First-principles data

formula & method & Sc-O bond distance to the departing ligand in the reactant complex [angstrom] & total WMBO to the leaving ligand & relaxed force constant of the breaking bond [N/m] & Bader charge of the leaving ligand in the reactant [e] & vertical bond dissociation energy, electronic energy only [kJ mol⁻¹] \\
\hline
gas-phase reaction Sc(OSiMe3)3 → Sc(OSiMe3)2 + OSiMe3 & PBE0-D3(BJ) & 1.889 & 0.85 & 320 & -0.71 & 549 \\
gas-phase reaction ScCp2(OH) → ScCp2 + OH & PBE0-D3(BJ) & 1.914 & 0.91 & 253 & -0.70 & 505 \\